r2SCAN+rVV10 gives trigonal CsPbHoCl6 (P312) a ⟨q_Bader⟩(Cs) of 0.90 e, a ⟨q_Bader⟩(Pb) of 1.35 e, a ⟨q_Bader⟩(Ho) of 2.13 e and a ⟨q_Bader⟩(Cl) of -0.73 e.